Simulation summary

At the r2SCAN+U level, BaCo2MnO6 (R-3) shows an average volume per atom of 13.0 Å3/atom. According to PBEsol, the (01-16) face of Zn3HfTi2N6 (zinc hafnium titanium nitride) (No. 156) has a surface energy σ of 1.31 J m-2.